Computed values

r²SCAN+U gives Co7O8 (P1, No. 1) a formation energy of -1.13 eV per atom.

r²SCAN gives a (011)-oriented ZrTi3 surface (Pmmn, No. 59) a surface energy of 2.07 J/m².

r²SCAN gives Nb2GeSi2As (P4mm, No. 99) a formation energy of -0.53 eV per atom.

r²SCAN predicts that a (10-10)-oriented Ti2WRe5 surface (R-3m, No. 166) has a work function of 4.25 eV.

Boltzmann equation in PET-MAD, on a structure that the potential relaxed and DFT didn't predicts that V2O5 (C2/m) (temperature: 300) has a mean lattice thermal conductivity at 300 K by the Boltzmann equation in a learned potential of 4.61 W/(m K), a lattice thermal conductivity in its best direction at 300 K by the Boltzmann equation in a learned potential of 7.48 W/(m K), a lattice thermal conductivity in its worst direction at 300 K by the Boltzmann equation in a learned potential of 1.90 W/(m K), a ratio of the best direction's lattice thermal conductivity to the worst's at 300 K by the Boltzmann equation in a learned potential of 3.93, a mean lattice thermal conductivity with one isotope of each element at 300 K by the Boltzmann equation in a learned potential of 4.62 W/(m K) and a mean width of the phonons, as a share of their frequency, at 300 K by the Boltzmann equation in a learned potential of 3.82 %. In experiments on V2O5 (Pmmn), the thermal conductivity is 4.4 W/(m K) (298 K).

r²SCAN predicts that YAl (Cmcm, No. 63) has a shear modulus of 36 GPa and a Young's modulus of 90 GPa.

r²SCAN+D4 predicts that Ti2NbTe6 (P-31m, No. 162) has a bulk modulus of 29 GPa.

r²SCAN+rVV10 predicts that CaSnTeSe (P4/nmm, No. 129) has a formation energy of -1.23 eV per atom.